1. surface reaction Mo(PF<sub>2</sub>)(PF<sub>3</sub>)<sub>2</sub>_ads → Mo(PF<sub>3</sub>)<sub>2</sub>_ads + PF<sub>2</sub>_ads over Mo(110): rev-vdW-DF2 r(Mo···P) of the scissile bond in the transition structure 2.92 Å, imaginary frequency of the transition state (magnitude, rigid slab) 85 cm^-1, net Bader charge of the adsorbate at the transition state -1.05 e, change in forward activation energy on including zero-point energy -0.01 eV